Computed values

Crystal & System & Functional & Remark & Computed mean energy of the lowest minority-spin impurity band in the gap (above the valence band edge) [eV] & Computed bottom of the lowest minority-spin impurity band in the gap (above the valence band edge) [eV] & Computed top of the lowest minority-spin impurity band in the gap (above the valence band edge) [eV] & Filling of the lowest minority-spin impurity band in the gap [%] & Share on As of the lowest minority-spin impurity band in the gap [%] & Share on As's neighbors of the lowest minority-spin impurity band in the gap [%] \\
\hline
HfS2:As (space group P-3m1) with As substituting 2.08% of S, [As_S] = 6.2×10²⁰ cm⁻³ & bulk layered host at its undoped r2SCAN+rVV10 lattice constants, regularly spaced neutral dopants, without spin-orbit effects & TASK on r²SCAN+rVV10 geometries & not checked against measurements; the valence band edge is ill-defined & 0.17 & 0.09 & 0.33 & 100 & 30 & 19 \\